Calculated properties

- PtNiCuAl2 in P3m1, (11-20) surface, 6.1 Å film: DFT-PBEsol mean nearest-neighbour distance 2.431 angstrom, separation of the film's two opposite outermost atomic planes 4.122 angstrom, smallest interatomic separation 2.344 angstrom
- WTa4C5 in I4/m, tetragonal, (100)-oriented surface, 7.1 Å thick film: DFT-PBE mean nearest-neighbour distance 2.093 angstrom, separation of the film's two opposite outermost atomic planes 6.413 angstrom, smallest interatomic separation 2.021 angstrom